Calculations on O atom adsorbed on the Ru(10-11) surface with rev-vdW-DF2 yield a shortest bond from adsorbate O to surface Ru of 2.01 Å.